First-principles data

Lu₃Pt₂Ga₉ [Imm2] | r2SCAN | magnetization M 0.00 Bohr magnetons per atom
LiCaPd [Pnma] | r2SCAN | shear modulus 20 GPa | elastic modulus (E) 51 GPa
Lu₃Fe₇Co₂ [R-3m] | r2SCAN+DMFT at 600 K with a fixed double counting | sensitivity of the electrical resistivity to a factor-of-ten decrease in the assumed scattering rate 10 % | κ_el (DMFT, PM phase, T = 600 K) 13.5 W/m·K
MgCd₂Se₃ [Imm2] | r2SCAN+rVV10 | r2SCAN-BTE phonon thermal conductivity at room temperature, maximised over all directions 5.72 W/m·K
C15 ZrZn2 [Fd-3m], (110) surface | r2SCAN | surface formation energy 1.74 J/m2
Lu₂CdS₄ [Fd-3m] | a thermal average over PBEsol's bands (fitted to HSE06's) | electron conductivity mass m*_c from the HSE06 band structure 0.274 m_e
CaSmAlO4 [I4mm] | r2SCAN | volume per atom 11.5 A^3/atom
LiGeSbTe₃ [P3m1] | strained cells' stresses (r2SCAN+rVV10) | longitudinal (P-wave) modulus fed into AMSET 67 GPa
Zr₈C₃N₄ [C2/m] | anisotropic Eliashberg theory in r2SCAN | superconducting transition temperature from anisotropic Eliashberg theory with the r2SCAN functional 0.0 K
In4SnSe8 [P-4], (210) surface | r2SCAN+rVV10 | surface formation energy 0.59 J/m2
Ba2Ti6O13 [C2/m] | r2SCAN+U with the gap of HSE06, with independent particles | film extinction coefficient at 248 nm 0.59 | 248 nm refractive index (RI) of the film 2.84
orthorhombic Ba₂In₂O₅ | Boltzmann equation in r2SCAN | r2SCAN BTE coherent share of κ_lat at room temperature 13.35 % | ratio of maximum to minimum directional lattice thermal conductivity at room temperature from the Boltzmann transport equation with the r2SCAN functional 1.12 | lattice contribution to the thermal conductivity along the least conducting axis at room temperature, calculated by solving the BTE with the r²SCAN functional 2.63 W/m·K | mean relative phonon linewidth at room temperature (BTE, r2SCAN) 3.32 % | r2SCAN direction-averaged lattice thermal conductivity κ_L at room temperature 2.76 W/m·K
Ba4CaCu2O6(CO3) [Pmm2] | r2SCAN+U+rVV10 | volume per atom 16.0 A^3/atom
PaVO₅ [Pbcm] | r2SCAN | shear modulus 66 GPa | elastic modulus (E) 174 GPa
SbAs₃Te₆ [P2₁/m], (20-5) surface | r2SCAN+D4 | surface formation energy 0.18 J/m2
Ca₄CoO₆ [R-3c] | r2SCAN+U | volume per atom 12.1 A^3/atom
Ge₃As₂P [C2/m] | r2SCAN | volume per atom 24.1 A^3/atom
chalcopyrite CuAlS2 [I-42d], temperature: 300, mass of: Al, mass: 150.0 | Boltzmann equation in r2SCAN, with Al's mass set to 150 | orientation-averaged phonon thermal conductivity at room temperature from the Boltzmann transport equation using r²SCAN and a modified mass for one element 13.13 W/m·K | largest principal value of the r2SCAN BTE lattice thermal conductivity tensor at room temperature with the mass of one element artificially altered 14.07 W/m·K | minimum over directions of the lattice thermal conductivity κ_l at room temperature from r2SCAN Boltzmann transport with mass substitution on one element 12.66 W/m·K | κ_lat anisotropy ratio (max/min) at room temperature from the r2SCAN phonon BTE with mass substitution on a single element 1.11 | r2SCAN BTE isotope-pure κ_ph at room temperature, averaged over directions, with one element assigned a different mass 13.19 W/m·K | average frequency-normalised phonon broadening at room temperature from Boltzmann transport in r2SCAN with a modified mass for one element 1.10 %
monoclinic CuF₂ | Boltzmann equation in the hybrid HSE06 (remark: without scattering by spins) | HSE06 Boltzmann-transport lattice thermal conductivity anisotropy (highest/lowest direction) at room temperature 3.88 | HSE06 Boltzmann-transport lattice thermal conductivity κ_l along the poorest-conducting direction at room temperature 2.69 W/m·K | average κ_L at room temperature (HSE06, BTE) 6.37 W/m·K
ZnGaPS [R3m], (01-15) surface | r2SCAN+rVV10 (remark: may be polar) | surface formation energy 1.15 J/m2
Zr3TiO8 [Fmm2], no spin | HSE06 | volume per atom 11.0 A^3/atom
CuBe₂GaS₄ [I-42m] | Boltzmann equation in r2SCAN | r2SCAN BTE coherent share of κ_lat at room temperature 0.74 % | κ_L,max/κ_L,min (r2SCAN, 300 K) 1.21 | minimum over directions of the r2SCAN lattice thermal conductivity (LTC) at room temperature 17.55 W/m·K | r2SCAN average phonon linewidth-to-frequency ratio at room temperature 0.8 % | direction-averaged lattice contribution to the thermal conductivity at room temperature from Boltzmann transport theory at the r2SCAN level 20.05 W/m·K
NaGeIO₆ [P312] | r2SCAN | heat of formation -1.13 eV/atom
MgAl₁₀O₁₆ [Cm], temperature: 300 | r2SCAN | lattice thermal conductivity along the c axis at room temperature (BTE, r2SCAN) 22.33 W/m·K